Simulation summary

## monoclinic ordered MgHf1.5Ti0.5O5 in Cm, no. 8
HSE06 results
remark: doubtful: it includes the strain energy of another functional's geometry
mixing enthalpy with respect to Cmcm MgTi2O5 and Cmcm MgHf2O5: 10.89 meV per atom